Simulation summary

| Formula | Symmetry | Theory | Energy of formation [eV/atom] |
|---|---|---|---|
| orthorhombic N17Nb16 | Pmm2 | r2SCAN | -1.30 |